First-principles data

We ran r2SCAN+rVV10 on Pt₂H [Cm] (spin polarization neglected) and found that its volume is 11.9 Å³/atom.